Computed values

With HISS, we obtain for missing O atom with 2 H atoms added, near the boundary of amorphous Al₂O₃ on amorphous InGa₃Zn₂O₈ (within non-crystalline InGa₃Zn₂O₈, 1.1 Å from interface no. 1) (remark: one site in one model; one charge is only metastable; the glass itself may hold the carrier; includes a wider rearrangement of the stack; the same calculation in HSE06 missed its lab check) a (+2/0) charge transition level above the VBM of amorphous InGa₃Zn₂O₈ of 4.21 eV.
With r²SCAN, we obtain for hydrogen interstitial near the heterointerface of an amorphous HfO₂ film on amorphous InGa₃Zn₂O₈ (distance to interface 1 = 0.2 Å, in a-InGa₃Zn₂O₈, CN(O) = 1 at q = +1, CN(Hf) = 1 and CN(Zn) = 1 at q = -1) (remark: one site in one model; a metastable level in HSE06; the same calculation in HSE06 missed its lab check) a (0/-1) charge transition level above the VBM of amorphous InGa₃Zn₂O₈ of 1.52 eV.